First-principles data

Calculations on the reaction O-WF5* + HCOOH → O-WF4(O2CH)* + HF (co-reactant's ligand exchange; following O-H* + WF6 → O-WF5* + HF; the grafted W is bonded to one O of the surface) on α-cristobalite SiO2(101) with a single-silanol surface concentration of 4.9 × 10¹⁴ cm⁻² (A_cell = 1.63 nm²) with HSE06-D3(BJ)//r2SCAN+rVV10 (remark: r2SCAN+rVV10 missed its lab check on barriers; a higher saddle may lie on the way) yield an activation barrier (from the adsorbed state) of 1.13 eV, a transition-state energy (relative to the separated reactants) of 0.30 eV, a reverse barrier (from the adsorbed products) of 0.52 eV and an overall barrier (largest rise from any state to a later one, desorption included) of 1.15 eV. Calculations on the etch step (*Si)2(*SiI)SiI + NH3(g) → (*Si)2(*SiI)Si(NH2) + HI(g) (NH3 replacing I) on (2×1) Si(100) with one iodine atom chemisorbed on each atom of the surface dimers (A_cell = 1.18 nm²) with HSE06-D3(BJ)//r2SCAN+rVV10 (remark: r2SCAN+rVV10 missed its lab check on barriers; a higher saddle may lie on the way; includes the strain of a crowded layer) yield an activation barrier (from the adsorbed state) of 0.70 eV, a transition-state energy (relative to the separated reactants) of 0.54 eV and a reverse barrier (from an intermediate) of 0.72 eV. Calculations on the reaction Ge-H* + MgCp2 → Ge-Mg(C5H5)* + CpH (ligand exchange on a hydrogen-ended surface) on dimerized Ge(100)-(2×1), θ(H) = 1 ML, one H on every dimer atom (in-plane supercell area 1.28 nm²) with rev-vdW-DF2//r2SCAN+rVV10 (remark: not checked against measurements) yield an activation barrier (from the adsorbed state) of 0.93 eV, a transition-state energy (relative to the separated reactants) of 0.51 eV, a reverse barrier (from the adsorbed products) of 0.68 eV and an overall barrier (largest rise from any state to a later one, desorption included) of 0.93 eV. Calculations on the reaction NH3(g) + H* → NH2* + H2(g) (exchange with a surface group; the two bonds swap partners) at a surface Si atom on (11-20) face of 4H-SiC terminated by hydrogen (A_cell = 1.07 nm²) with HSE06-D3(BJ)//r2SCAN+rVV10 with a CCSD(T) cluster correction (remark: not checked against measurements) yield an activation barrier (from the adsorbed state) of 2.47 eV, a transition-state energy (relative to the separated reactants) of 2.29 eV, a reverse barrier (from the adsorbed products) of 2.75 eV and an overall barrier (largest rise from any state to a later one, desorption included) of 2.47 eV. With RPBE//r2SCAN+rVV10, we obtain for the etch step (*N)2SiF2 + HF(g) + NH3(g) → (*N)SiF3 + *NH + NH3(g) (HF breaking the Si-N back bond, with NH3 as the proton's relay; once the site has reacted with 1 HF) on a-Si3N4 with 4.3 NH2/nm² and 4.3 NH/nm² (cleavage of the 1.75 Å bond of the Si initially coordinated by F at 1.59 and 1.61 Å and N at 1.73 and 1.75 Å, cell area 1.16 nm²) (remark: r2SCAN+rVV10 missed its lab check on barriers; a lower path may exist; a proton is already shared or passed in the adsorbed state; its edge-sharing tetrahedra may be unusually reactive; one patch of a glass that a learned potential made; one site of one small amorphous model; the surface is metastable, as it has a lower form) an activation barrier (from the adsorbed state) of 1.56 eV.